lithium niobate in R3c, #161 (LiNbO3 prototype, fully relaxed shear in the (0001)[2-1-10] slip system) was studied in r²SCAN, where its interatomic distance of the most elongated Nb-O neighbor pair at 14% applied shear strain equals 2.511 angstrom, its interatomic distance of the most elongated Nb-O neighbor pair at 14.8% applied shear strain equals 2.547 angstrom, its interatomic distance of the most elongated Nb-O neighbor pair at 15.8% applied shear strain equals 2.583 angstrom and its interatomic distance of the most elongated Nb-O neighbor pair at 17.5% applied shear strain equals 2.662 angstrom.